{"formula": "trigonal ZnCdBeTe3(11-20)", "sg": "P3m1", "case": "4.3 Å film", "xc": "WC", "electron affinity [eV]": 3.17}